Simulation summary

rev-vdW-DF2 predicts that the CCHCHCHCH ring adsorbed on Ru(0001) has a shortest bond from adsorbate C to surface Ru of 2.10 Å, a longest C-C bond length within the adsorbate of 1.49 Å and a C-H bond length within the adsorbate of 1.09 Å.